Task: estimate the r2SCAN result for the (103) facet of Nb5Si3 (No. 140).
Answer: surface energy 2.70 J/m²

Q: What does r2SCAN+D4 give for the (01-11) surface of BiCu2SbS4 (P3m1)?
A: The surface energy is 0.41 J/m².

Task: estimate the r2SCAN+rVV10 result for the (111) facet of Zn2CuPt (No. 225).
Answer: surface energy 1.62 J/m²

Q: What does r2SCAN give for the (113) facet of W2ScB3 (No. 63)?
A: The surface energy is 2.76 J/m².

Q: What does r2SCAN give for the (100) facet of Mo3Ge2Si4 (No. 69)?
A: The surface energy is 2.10 J/m².

Task: estimate the r2SCAN result for the (26-1) surface of Li8Th3HfTe12 (C2).
Answer: surface energy 0.34 J/m²

Task: estimate the r2SCAN result for the (0001) facet of Al2Zn (No. 164) (differently terminated).
Answer: surface energy 0.90 J/m²

Task: estimate the r2SCAN result for the (011) facet of CuEr2KS4 (No. 63).
Answer: surface energy 0.67 J/m²

Task: estimate the r2SCAN result for the (101) facet of Al10Sr3Si2 (No. 139).
Answer: surface energy 0.81 J/m²

Task: estimate the r2SCAN result for the (201) facet of CuZrSi (No. 62).
Answer: surface energy 2.12 J/m²

Task: estimate the PBEsol result for the (01-13) facet of HfBeN2 (No. 156) (remark: may be polar).
Answer: surface energy 1.75 J/m²

Task: estimate the r2SCAN+rVV10 result for the (010) surface of HgGaF5 (C2/c).
Answer: surface energy 0.56 J/m²

Q: What does PBEsol give for the (110) facet of Pt3IrSi2 (No. 115)?
A: The surface energy is 2.20 J/m².

Task: estimate the r2SCAN result for the (001) surface of V5S6 (C2/m).
Answer: surface energy 0.52 J/m²

Q: What does r2SCAN give for the (10-14) facet of Zr2CO (No. 166)?
A: The surface energy is 1.69 J/m².

Q: What does r2SCAN+rVV10 give for the (01-12) facet of AuRb3Se2 (No. 167)?
A: The surface energy is 0.32 J/m².

Task: estimate the r2SCAN result for the (0001) facet of Zr2CaO2 (No. 166).
Answer: surface energy 1.40 J/m²

Q: What does r2SCAN give for the (113) facet of Bi3GeVMoO12 (No. 43)?
A: The surface energy is 0.42 J/m².

Q: What does r2SCAN+U give for the (01-14) facet of VO2F (No. 152) (remark: perhaps lowered by a distortion)?
A: The surface energy is 0.34 J/m².

Task: estimate the r2SCAN result for the (311) facet of Al3Zn (No. 221).
Answer: surface energy 1.02 J/m²

Task: estimate the r2SCAN+rVV10 result for the (110) facet of BiNaTe2 (No. 227).
Answer: surface energy 0.48 J/m²

Q: What does r2SCAN give for the (112) facet of GaFe2B2 (No. 141)?
A: The surface energy is 1.83 J/m².

Task: estimate the r2SCAN+rVV10 result for the (210) surface of Cs3SbSe3 (P213).
Answer: surface energy 0.28 J/m²

Task: estimate the r2SCAN result for the (21-30) surface of Fe3GaSi2 (P6/mmm).
Answer: surface energy 2.06 J/m²

Q: What does r2SCAN give for the (001) facet of V4CaO9 (No. 85)?
A: The surface energy is 0.52 J/m².

Task: estimate the r2SCAN result for the (111) facet of InHgK3TeS3 (No. 14).
Answer: surface energy 0.25 J/m²

Task: estimate the r2SCAN+rVV10 result for the (10-10) facet of NiAs-type BaO (No. 194).
Answer: surface energy 0.86 J/m²

Q: What does r2SCAN give for the (111) facet of NiSr2O4 (No. 55) (spin polarization neglected)?
A: The surface energy is 0.60 J/m².

Q: What does r2SCAN give for the (113) surface of Ni7Pt4Zn2In3N2 (P4/mmm) (no spin)?
A: The surface energy is 1.43 J/m².

Task: estimate the r2SCAN+rVV10 result for the (100) facet of Nb2O5 (No. 12).
Answer: surface energy 0.58 J/m²

Task: estimate the r2SCAN result for the (001) facet of Ni11Zr36YN12 (No. 25) (spin polarization neglected).
Answer: surface energy 1.91 J/m²

Q: What does PBEsol give for the (100) facet of OsNi24Si7 (No. 221)?
A: The surface energy is 2.64 J/m².